First-principles data

MgCd₂HgSe₄ in Amm2; DFT-PBEsol; formation energy -0.6 eV/atom
Li₃RhO₄ in Cmmm, (010) in-plane biaxial strain of -1%; DFT-r2SCAN; volume 9 Å³/atom